formula  system  method  length of its Si-Si bond to the surface (before the kick) [Å]  Si-F interatomic distance within the group, before the kick [Å]  mean Si-H bond length within the group before the kick [Å]  net Bader (AIM) charge on the group in the pre-recoil state [e]
H-terminated Si(111) (one H per surface Si) after addition of 3.5 HF per nm²  recoil ejection of SiH2F from the surface, kick along the outward normal to the group SiH2F as a whole, which has 1 Si-Si bond to the surface and whose Si lies 0.64 Å below the highest atom, 1.15 nm² cell at 0 K  r²SCAN  2.35  1.61  1.48  -0.06